Computed values

Ca2HfO4 in the Ruddlesden-Popper structure, film orientation: (001), biaxial strain: 0%, space group: Pbca by DFT (PBEsol) (remark: not checked against measurements) → lowest zone-center optical phonon (28-atom cell, no LO-TO splitting) 66 cm-1, highest zone-center optical phonon (28-atom cell, no LO-TO splitting) 757 cm-1
rutile TiO2, (111) epitaxial film at a biaxial misfit strain of -1%, C2/m phase by DFT (PBEsol) (remark: not checked against measurements; its symmetry isn't settled) → lowest zone-center optical phonon (24-atom cell, no LO-TO splitting) 9 cm-1, highest zone-center optical phonon (24-atom cell, no LO-TO splitting) 812 cm-1